r2SCAN+D3(BJ) predicts that C₄H₂₀Cl₆Ir₂O₆ [P1̄] (remark: doubtful) has a hole mass (harmonic mean over directions) of 8.026 m_e. hybrid DFT (HSE06) predicts that As₄Al₂NSb₅ [Pm] (using the In₄Al₂NSb₅ cell parameters) has a computed band gap of 0.00 eV. DFT (LDA) gives NbPt₂Se₅Te [P3m1] (remark: doubtful: it includes the strain energy of another functional's geometry) a formation energy of -0.41 eV/atom. SG4 predicts that C₃H₉ClSi [P2₁/m] ((100) biaxial strain, ε = +1%) (remark: doubtful) has a hole mass (harmonic mean over directions) of 2.281 m_e. PBEsol+SOC gives FePdNi4 [C2/m] a density of states within about 0.2 eV of the Fermi level of 0.927 states/eV per atom, a largest spin moment on one atom of 2.832 μB and a largest orbital moment on one atom, in size of 0.049 μB. DFT (r2SCAN) gives Ti3Sn [Cmcm] a volume of 17.8 Å³/atom. mBEEF predicts that CrCu₃ [I4/mmm] (remark: not the ground state) has a density of states within about 0.2 eV of the Fermi level of 0.315 states/eV per atom, a spin polarisation near the Fermi level of 3.36 % and a largest spin moment on one atom of 3.665 μB. r2SCAN+D3(BJ) predicts that HfSn₃S₆Se₂ [P3m1] ((101̄0) biaxial strain, ε = +1.5%) has an energy relative to the unstrained cell of 2.531 meV/atom and a mean in-plane stress, positive in tension of 1.172 GPa. DFT (r2SCAN) predicts that ordered WSi₁.₅Ge₀.₅ [Amm2] (-2.4% strain applied along the [100] axis) has a volume of 13.6 Å³/atom. DFT (r2SCAN) predicts that Ag₉Cu [C2/m] (-1% strain applied along the [001] axis) has a longest distance from Ag to its first shell of neighbours of 2.977 Å and a mean transverse strain of 0.361 %. DFT (r2SCAN) gives Ba₃Ca₂Nb₄O₁₅ [P3m1] an electron effective mass of 0.95 m_e. MACE-MPA-0 (machine-learned potential) gives ZrIrSi [P6̄2m] a volume of 16.2 Å³/atom. DFT (r2SCAN) gives LaY₃Ag₂ [P4/mmm] (uniaxially strained by +3.6% along [110], zero transverse strain) a mean distance to the nearest neighbour of 3.208 Å, a shortest distance from Y to its first shell of neighbours of 3.101 Å and a longest distance from Y to its first shell of neighbours of 3.229 Å. DFT (r2SCAN) predicts that ordered Sc₀.₇₅In₀.₂₅N [C2/c] has a hole mass (harmonic mean over directions) of 0.596 m_e. DFT (r2SCAN) gives Mg₂PdO₃ [Immm] (applied [100]–[010] shear of +6.75%) a density of states within about 0.2 eV of the Fermi level of 0.579 states/eV per atom, an energy relative to the unstrained cell of 12.46 meV/atom and a shear stress of 5.886 GPa. SG4 predicts that Ti₂AlO₅ [Cmcm] has a density of states within about 0.4 eV of the Fermi level of 0.444 states/eV per atom. DFT-PBEsol predicts that CdHgSeTe [P4/nmm] has a computed band gap of 0.00 eV. DFT (r2SCAN) gives Mo3Ru4Zn [R-3m] a formation energy of 0.10 eV/atom. DFT (r2SCAN) predicts that Ni₃Au [P6₃/mmc] has an elastic constant C13 of 131.4 GPa, an elastic constant C33 of 313.7 GPa, an elastic constant C44 of 50.50 GPa, a largest spin moment on one atom of 0.714 μB, a Poisson's ratio (Hill average) of 0.374 and a longitudinal speed of sound in a polycrystal of 4.494 km/s. DFT-PBEsol predicts that InAlS₃ [R3c] ((0001) biaxial strain, ε = -1%) has an energy relative to the unstrained cell of 2.379 meV/atom and a mean in-plane stress, positive in tension of -1.937 GPa. DFT (r2SCAN) gives ScPt₅In₂ [I4/mmm] a formation energy of -0.77 eV/atom. SevenNet-0 (machine-learned potential) predicts that Ag2Mo2O7 [P-1] has a bulk modulus of 38 GPa. DFT (LDA) gives ZrTiPd₂Si₂ [R3m] ((112̄0) biaxial strain, ε = +2.4%) a hole mass (harmonic mean over directions) of 0.753 m_e. DFT-PBEsol gives ReNiSn [P4̄3m] (under 15 GPa) a reflectance at 589 nm of 55.45 %, a refractive index at 589 nm of 3.731, an extinction coefficient at 589 nm of 3.334, a refractive index at 193 nm of 1.539 and an extinction coefficient at 193 nm of 2.562.